Task: estimate the optB86b-vdW result for W2VC3 in Cm (remark: doubtful: it includes the strain energy of another functional's geometry).
Answer: heat of formation -0.21 eV/atom

Q: What does HSE12s give for B20 CoSi (-1.2% [110] uniaxial strain)?
A: The V/N is 10.1 Å³ per atom.

Task: estimate the DFT-PBEsol result for LiSc2NbO6 in R3 (+3% biaxial strain in the (0001) plane).
Answer: strain energy Es 19.05 meV per atom and ⟨σ∥⟩ (tension positive) 8.643 GPa

Q: What does r²SCAN+SOC give for Al5CuRu4 in P-6m2?
A: The DOS within ~0.2 eV of EF is 0.435 states/eV per atom.

Task: estimate the MN15-L result for Al2NbPt in P4/mmm (+0.75% [001] uniaxial strain).
Answer: DOS within ~0.2 eV of EF 0.400 states/eV per atom and avg. Fermi velocity vF 4.885 10⁵ m/s

Q: What does PET-OMat-S (machine-learned potential) give for S2SnSr in R-3m?
A: The V/N is 26.9 Å³ per atom.

Task: estimate the vdW-DF-cx result for Tl2PdCl3Br in Amm2.
Answer: V/N 30.3 Å³ per atom

Task: estimate the PET-MAD-S 1.6 (machine-learned potential) result for ordered SiTe1.5S0.5 in C2.
Answer: heat of formation -0.25 eV/atom

Task: estimate the PET-OMAD-S (machine-learned potential) result for P2ScV2Zr in I4mm.
Answer: bulk modulus 154 GPa

Task: estimate the OFR2 result for Be4ZnCd3Se8 in P1.
Answer: hole effective mass mh* harmonically averaged over directions 0.412 m₀

Task: estimate the DFT-PBEsol result for ordered Mg0.2Cd0.4Zn0.4Se in Imm2.
Answer: hole effective mass mh* harmonically averaged over directions 0.266 m₀, G_Hill 19.11 GPa, polycrystalline Young's modulus (Hill) 51.43 GPa, Poisson's ratio from the Hill-averaged bulk and shear moduli 0.346 and vL (polycrystal) 3.994 km s⁻¹

Q: What does PET-OMat-S (machine-learned potential) give for NaRhS2 in R-3m?
A: The V/N is 21.6 Å³ per atom.

Q: What does DFT-HSE06 give for PtSe2 in Fd-3m?
A: The calculated smallest direct gap is 1.594 eV.

Task: estimate the rVV10 result for Au2Bi2O2SSe in P4mm (remark: doubtful: the gap is so narrow that the bands may be crossed or inverted).
Answer: calculated smallest direct gap 0.374 eV

Task: estimate the DSH result for BiCa3I2MgP in Pm.
Answer: calculated smallest direct gap 1.373 eV

Task: estimate the DFT-PBEsol result for CsRbSe in P4/nmm (remark: without LO-TO splitting).
Answer: ω_max(Γ) 125 cm-1

Task: estimate the r²SCAN+D3(BJ) result for BSe in R-3m (-1% isotropic strain within the (0001) plane).
Answer: strain perpendicular to the (0001) plane 0.347 %

Task: estimate the optPBE-vdW result for AuCNb2 in R3m.
Answer: DOS within ~0.2 eV of EF 0.707 states/eV per atom and avg. Fermi velocity vF 3.711 10⁵ m/s

Task: estimate the DFT-PBEsol result for AuBaIn in P-6m2 (remark: without LO-TO splitting).
Answer: ω_max(Γ) 135 cm-1

Task: estimate the MACE-MPA-0+D3(BJ) (machine-learned potential) result for ordered Hg0.25Zn0.75S in P-43m.
Answer: V/N 21.0 Å³ per atom

Q: What does optB88-vdW give for Au3Zn in P-6m2 (remark: without LO-TO splitting)?
A: The ω_max(Γ) is 219 cm-1.

Q: What does DFT-HSE06 give for In4AlP4Sb in Imm2 (+1.5% uniaxial strain along [010])?
A: The V/N is 26.3 Å³ per atom.

Task: estimate the DFT-PBEsol result for In2Ga3AsP4 in R3m.
Answer: lowest zone-center optical phonon frequency (negative if imaginary) 37.45 cm-1, Tr(κL)/3 at 300 K 19.40 W/m-K, lattice thermal conductivity perpendicular to the c axis at 300 K 22.54 W/m-K and mean κ_lat of the monoisotopic crystal at T = 300 K 19.77 W/m-K

Task: estimate the DFT-HSE06 result for Al2Mo in Cmcm (remark: doubtful: it includes the strain energy of another functional's geometry).
Answer: heat of formation -0.35 eV/atom